Formula	Symmetry	Method	Remark	Result	experiment
lithium osmium phosphide Li2OsP2	#127	r2SCAN	the magnetic order is undecided	site magnetic moment (max.) 0.17 μ_B; magnetization 0.04 T; absolute DOS spin polarization at EF 0.0 %; E(lowest non-FM order) − E(FM) 8 meV per magnetic atom	-
CaCu5-type lanthanum pentanickel	#191	r2SCAN	-	site magnetic moment (max.) 0.49 μ_B; magnetization 0.25 T; absolute DOS spin polarization at EF 56 %; E(lowest non-FM order) − E(FM) 26 meV per magnetic atom	-
europium tin bromide EuSnBr4	#166	r²SCAN+rVV10	the magnetic order is undecided	site magnetic moment (max.) 6.88 μ_B; magnetization 0.39 T; absolute DOS spin polarization at EF 77 %; E(lowest non-FM order) − E(FM) 0.0 meV per magnetic atom	-
yttrium scandium germanide Y3Sc2Ge3	#8	r2SCAN	-	site magnetic moment (max.) 0.08 μ_B; magnetization 0.03 T; absolute DOS spin polarization at EF 4 %; E(lowest non-FM order) − E(FM) 1 meV per magnetic atom	-
copper tin sulfide CuSn3S8	#164	PBEsol	the magnetic order is undecided	site magnetic moment (max.) 0.22 μ_B; magnetization 0.04 T; absolute DOS spin polarization at EF 55 %; E(lowest non-FM order) − E(FM) 0.0 meV per magnetic atom	-
copper iron gallium telluride Cu2FeGaTe4	#82	r²SCAN+rVV10	-	site magnetic moment (max.) 3.46 μ_B; magnetization 0.00 T; E(lowest non-FM order) − E(FM) -74 meV per magnetic atom	-
Mn-Pt compound MnPt2	#71	PBE	-	site magnetic moment (max.) 3.51 μ_B; magnetization 0.00 T; absolute DOS spin polarization at EF 0.0 %; E(lowest non-FM order) − E(FM) -211 meV per magnetic atom	-
TiVO2(OH)4	#5	r²SCAN+rVV10	-	site magnetic moment (max.) 0.70 μ_B; magnetization 0.00 T; E(lowest non-FM order) − E(FM) -1 meV per magnetic atom	-
molybdenum(III) fluoride (MoF3)	#167	r2SCAN	-	site magnetic moment (max.) 1.70 μ_B	ordered moment 3 μB (distorted ReO3 type, for Mo)
yttrium cobalt nickel phosphide YCoNiP2	#119	r2SCAN	-	site magnetic moment (max.) 1.09 μ_B; magnetization 0.00 T; absolute DOS spin polarization at EF 0.0 %; E(lowest non-FM order) − E(FM) -56 meV per magnetic atom	-
Ti-Be-Zn compound Ti2Be3Zn	#166	r2SCAN	-	site magnetic moment (max.) 0.93 μ_B; magnetization 0.41 T; absolute DOS spin polarization at EF 32 %; E(lowest non-FM order) − E(FM) 72 meV per magnetic atom	-
copper nickel gallium oxide Cu2NiGaO6	#146	r²SCAN+U	the magnetic order is undecided	site magnetic moment (max.) 1.24 μ_B; magnetization 0.12 T; absolute DOS spin polarization at EF 100 %	-
Mg2ZrTl	P4/mmm	r2SCAN	the magnetic order is undecided	site magnetic moment (max.) 0.31 μ_B; magnetization 0.00 T; absolute DOS spin polarization at EF 0.0 %; E(lowest non-FM order) − E(FM) -1 meV per magnetic atom	-
Tl2FeIF4	#38	r2SCAN	-	site magnetic moment (max.) 3.90 μ_B; magnetization 0.00 T; E(lowest non-FM order) − E(FM) -120 meV per magnetic atom	-
chromium diphosphide (CrP2)	#15	r2SCAN	-	site magnetic moment (max.) 2.08 μ_B; magnetization 0.00 T; absolute DOS spin polarization at EF 0.0 %; E(lowest non-FM order) − E(FM) -45 meV per magnetic atom	-
rubidium beryllium fluoride Rb2BeF6	#225	r2SCAN	-	site magnetic moment (max.) 0.31 μ_B; magnetization 0.16 T; absolute DOS spin polarization at EF 100 %; E(lowest non-FM order) − E(FM) 2 meV per magnetic atom	-
Dy-Ir-Be compound DyIr2Be3	#191	r2SCAN	4f moments left out; the magnetic order is undecided	site magnetic moment (max.) 0.10 μ_B; magnetization 0.06 T; absolute DOS spin polarization at EF 14 %; E(lowest non-FM order) − E(FM) 1.9 meV per magnetic atom	-
LiNbO3-type LiUO3	-	r²SCAN+U	-	site magnetic moment (max.) 0.93 μ_B; magnetization 0.00 T; E(lowest non-FM order) − E(FM) -7 meV per magnetic atom	-
DyTi2O5	Pbam	r2SCAN	4f moments left out	site magnetic moment (max.) 0.48 μ_B; magnetization 0.00 T; E(lowest non-FM order) − E(FM) -9 meV per magnetic atom	-
Ti-Os compound Ti3Os	#225	r2SCAN	-	site magnetic moment (max.) 1.21 μ_B; magnetization 0.51 T; absolute DOS spin polarization at EF 8 %; E(lowest non-FM order) − E(FM) 27.5 meV per magnetic atom	-
Ni6SiTe2	#107	r2SCAN	the magnetic order is undecided	site magnetic moment (max.) 0.09 μ_B; magnetization 0.02 T; absolute DOS spin polarization at EF 1 %; E(lowest non-FM order) − E(FM) 1 meV per magnetic atom	-
calcium platinum zinc germanide Ca2PtZnGe2	#187	r²SCAN+rVV10	the magnetic order is undecided	site magnetic moment (max.) 0.06 μ_B; magnetization 0.02 T; absolute DOS spin polarization at EF 20 %	-
titanium tantalum molybdenum sulfide TiTaMo3S10	#8	r2SCAN	-	site magnetic moment (max.) 0.15 μ_B; magnetization 0.01 T; absolute DOS spin polarization at EF 11 %; E(lowest non-FM order) − E(FM) 5 meV per magnetic atom	-
Zr-Nb-Fe compound Zr3NbFe8	#160	r2SCAN	-	site magnetic moment (max.) 2.51 μ_B; magnetization 0.97 T; absolute DOS spin polarization at EF 13 %; E(lowest non-FM order) − E(FM) 26 meV per magnetic atom	-
VAs	P63/mmc	r²SCAN+rVV10	-	site magnetic moment (max.) 1.53 μ_B; magnetization 0.00 T; absolute DOS spin polarization at EF 0.0 %	-
lithium nickel chromium oxide LiNi2CrO4	#69	r²SCAN+U	-	site magnetic moment (max.) 2.45 μ_B; magnetization 0.00 T; E(lowest non-FM order) − E(FM) -90 meV per magnetic atom	-
CoSeBr2	#71	r²SCAN+rVV10	-	site magnetic moment (max.) 0.64 μ_B; magnetization 0.00 T; absolute DOS spin polarization at EF 0.0 %; E(lowest non-FM order) − E(FM) -4.7 meV per magnetic atom	-
Ti-Rh-Ga compound TiRhGa	#216	r2SCAN	the magnetic order is undecided	site magnetic moment (max.) 0.84 μ_B; magnetization 0.33 T; absolute DOS spin polarization at EF 56 %; E(lowest non-FM order) − E(FM) 62 meV per magnetic atom	-
TbRhH2	Fm-3m	r2SCAN	4f moments left out; the magnetic order is undecided	site magnetic moment (max.) 0.21 μ_B; magnetization 0.07 T; absolute DOS spin polarization at EF 6 %; E(lowest non-FM order) − E(FM) 3.7 meV per magnetic atom	-
Os3O3Br4Cl2	#71	optB86b-vdW	-	site magnetic moment (max.) 0.22 μ_B; magnetization 0.00 T; E(lowest non-FM order) − E(FM) -10 meV per magnetic atom	-
Ba-Pb-Bi compound Ba6Pb2Bi	#107	r2SCAN	-	site magnetic moment (max.) 0.10 μ_B; magnetization 0.03 T; absolute DOS spin polarization at EF 91 %	-
GaThN	P4/nmm	r²SCAN+rVV10	-	site magnetic moment (max.) 0.15 μ_B; magnetization 0.00 T; absolute DOS spin polarization at EF 0.0 %; E(lowest non-FM order) − E(FM) -30 meV per magnetic atom	-